First-principles data

DFT-r2SCAN predicts that Cs3PoF8 (I-42m) has a net magnetic moment μ of 0.08 μ_B/atom.

DFT-HSE06 gives GaCo2BiS6 (P21/m) a computed band gap Eg of 1.15 eV.

r²SCAN+rVV10 gives Rb2CoSe2 (Ibam) a Pugh's ratio B/G of 2.83, a longitudinal sound velocity vL of 2.97 km/s, a transverse elastic wave velocity vt of 1.46 km/s, an average sound velocity of 1.64 km/s, a Debye temperature of 155 K and a minimum phonon thermal conductivity of 0.33 W/mK.

r²SCAN+U gives Cu2AgLaF8 (I-4) a net magnetic moment μ of 0.17 μ_B/atom.

DFT-r2SCAN gives SrTe2O6 (P312) an energy above hull (E_hull) of 119 meV atom⁻¹, a cohesive energy of the solid of 4.16 eV per atom, a density of 5.25 g cm⁻³ and a heat of formation with spin-orbit effects included of -1.542 eV per atom.

DFT-r2SCAN predicts that Al3TiZr5 (P63/mcm) has an electric field gradient Vzz at Ti of -1.14 ×10²¹ V/m², a quadrupole asymmetry parameter for titanium of 0.01, a Ti quadrupolar coupling constant CQ (absolute value) of 6.84 MHz, a highest-frequency Ti NQR line of 1.47 MHz, an electric field gradient Vzz at Al of -1.08 ×10²¹ V/m² and a quadrupole asymmetry parameter for aluminum of 0.11.

r²SCAN+U gives CrBaNa2O4 (I-42m) a ΔEf of -2.26 eV per atom.

DFT-r2SCAN predicts that Os6Nd4O19 (I23) has a rigidity modulus of 60.7 GPa, a modulus of elasticity of 156 GPa, a lateral contraction ratio ν of 0.28, a density of 9.33 g cm⁻³, a hydrostatic bulk modulus of 120 GPa and a universal anisotropy index A^U of 2.0.

r²SCAN+rVV10 shifted to the HSE06 gap gives Bi2Na2KCs3 (P3m1) a computed absorption onset relative to the band gap of 0.28 eV, a direct optical absorption onset E_onset at 10 μm⁻¹ of 1.69 eV, a direct-transition absorption coefficient α(589 nm) of 33 per μm and an ideal PCE at 0.5 μm absorber thickness (direct transitions only) of 13.6 %.

r²SCAN+U gives MgTiW(PO4)3 (Cc) a magnetization of 0.052 T.

DFT-r2SCAN predicts that In2Ni4LaCa2 (C2/m) has an optical reflectivity R at 450 nm of 53 %, an optical reflectivity R at 550 nm of 55 %, an optical reflectivity R at 633 nm of 57 % and an optical reflectivity R at 650 nm of 56 %.

DFT-r2SCAN predicts that Pt2Rh4V (C2/m) has a second-order elastic constant C44 of 174 GPa, a second-order elastic constant C55 of 133 GPa, a second-order elastic constant C66 of 178 GPa, a second-order elastic constant C15 of -34.0 GPa, a second-order elastic constant C25 of -2.9 GPa and a second-order elastic constant C35 of 36.7 GPa.

r²SCAN+rVV10 predicts that C2H12BI3N2 (P21/m) has a second-order elastic constant C11 of 15.9 GPa, a second-order elastic constant C12 of 4.8 GPa, a second-order elastic constant C13 of 8.3 GPa, a second-order elastic constant C22 of 26.6 GPa, a second-order elastic constant C23 of 5.3 GPa and a second-order elastic constant C33 of 24.9 GPa.

r²SCAN+U gives Mo2YF11 (Ibam) a bandgap pressure coefficient αP of 10.9 meV/GPa, a computed hydrostatic deformation potential of the gap (dE_g/dlnV) of -1.10 eV, a computed aV (lowest direct gap) of -1.18 eV, a d(log moment)/d(log volume) of 0.10 and a hydrostatic bulk modulus of 101 GPa.

DFT-r2SCAN predicts that Sc4Rh2Au (R-3m) has a V/N of 19.2 Å^3/atom.

DFT-r2SCAN gives Sn4PtIr3Mg2 (P-4m2) a CIE L* of 80, a CIELAB a* of -1, a CIELAB b* of 2 and a chroma C* of 2.